Computed values

## cubic InAs(110)/cubic Rb2PbCl6(110) interface
r²SCAN+rVV10 results
work of separation: 0.798 J/m²
shortest distance across: 2.23 Å
interface dipole: -1.15 eV

## tetragonal AgAuF4(112)/monoclinic PbTi3O7(001) junction
r²SCAN+rVV10 with HSE06 band edges results
valence offset (film less substrate): -0.872 eV
conduction offset (film less substrate): -1.86 eV